β-Zn2BaAs2 (103) surface / r²SCAN+rVV10 / surface energy σ 0.6 J m-2
calcium magnesium silicide (space group Pnma) / GGA-PBEsol / shear modulus 42 GPa / Young's modulus 99 GPa
NiGeTe (210) surface (space group P213), spin polarization neglected / r²SCAN / WF 4.7 eV
Os3Ir2B (space group P-6m2) / r²SCAN / ρ_calc 20.72 g/cm³ / energy relative to competing phases 51 meV/atom / cohesion energy 7.47 eV atom⁻¹ / D(E_F) 0.55 per eV per atom
bcc vanadium / r²SCAN / ρ_calc 6.38 g/cm³ / energy relative to competing phases 0 meV/atom / cohesion energy 4.67 eV atom⁻¹ / D(E_F) 1.67 per eV per atom; vs expt.: density = 6 g/cm³ (cubic), cohesive energy = 515 kJ/mol
PtBaAs2 (010) surface (space group Cmcm) / r²SCAN / WF 3.9 eV
Y6Zr3N8F2 (space group R-3m), (0001) surface / r²SCAN+rVV10 / WF 2.8 eV
ordered Ta0.5Nb0.5W (space group Fm-3m) / r²SCAN / shear modulus 73 GPa / Young's modulus 199 GPa